DFT results

At the r2SCAN level, the F_O defect in amorphous InGaZnO4 (on a threefold-coordinated O site with Ga (1.84, 1.88 Å) and Zn (2.03 Å) neighbors in the pristine host) (remark: a learned potential made the glass; not checked against measurements; one site in one model; includes a lasting rearrangement of the glass) shows a Fermi level, counted upwards from the conduction band minimum, at which the ion takes two electrons and parts into a neutral O vacancy and a distant ion (charge +1) of 0.66 eV.
According to HISS, Cl on O's site in amorphous In-Ga-Zn oxide (In:Ga:Zn = 5:1:6) (at an O site originally bonded to Ga at 1.82 Å, In at 2.13 Å, In at 2.19 Å) (remark: a learned potential made the glass; not checked against measurements; one site in one model) has a Fermi level, counted upwards from the conduction band minimum, at which the ion takes two electrons and parts into a neutral O vacancy and a distant ion (charge +1) of 0.54 eV.